{"compound": "Al(CH3)ClF adsorbed on the (110) facet of Al3Ta with Al as the terminating layer", "method": "rev-vdW-DF2", "r(Al–Cl) within the adsorbate [Å]": 2.36, "r(Al–F) within the adsorbate [Å]": 1.87}